DFT results

According to HSE06, a defect pair of an oxygen atom occupying a carbon lattice site and a silicon vacancy in 3C-SiC (3C polytype, charge 0, spin 1, about C3v symmetry, nucleus: C with 4 Si at 1.88 to 1.91 Å, 2.98 Å from the atom with the most spin, mean of 3 alike) has a principal ¹³C hyperfine value (smallest in size) of 4.06 MHz, a principal ¹³C hyperfine value (middle in size) of 4.13 MHz, a principal ¹³C hyperfine value (largest in size) of 8.27 MHz and a core-polarization part of the isotropic ¹³C hyperfine coupling of -1.30 MHz.